Simulation summary

Fe5ZnO8 (F-43m) by PBEsol+DMFT at 600 K, paramagnetic -> largest instantaneous local moment along one axis by DMFT 4.77 μB, paramagnet's largest lasting local moment along one axis by DMFT 4.7 μB, gap of the paramagnet by DMFT 3.7 eV
WMnCl5 (P-6) by r2SCAN+U -> volume 30.3 Å³/atom
W2HgSe4 (P-3m1) by PBE0 -> band gap by PBE0 1.46 eV
Ga2VTi5 (Pm) by DFT-PBEsol -> calculated band gap 0.00 eV
NiNa4O4 (P-42_1c) by DFT-r2SCAN -> largest atomic moment 2.00 μB, magnetisation 0.41 T, size of the spin polarisation at Fermi level 100 %, lead of parallel spins over the best other order 6 meV per magnetic atom
C3H4O2Se (P-1) by r2SCAN+rVV10 -> lattice energy 72.5 kJ/mol
Mn2WO6 (P-31c) by DFT-PBE -> magnetic moment 0.22 μB/atom
Sn2Pt15Hf3 (P4/mmm) by DFT-PBE -> formation energy -0.80 eV/atom
Li3PSe4 (I-42m) by DD-r2SCANH with spin-orbit coupling -> excess of the least direct gap over the band gap by DD-r2SCANH 0.00 eV
CdRbAs (P4/nmm) by DFT-HSE06 -> calculated least direct gap 0.89 eV
FeCs3Br5 (I4/mcm) by DFT-PBE -> magnetic moment 0.00 μB/atom
Au2Gd (Pnma) by DFT-r2SCAN -> magnetic moment 2.46 μB/atom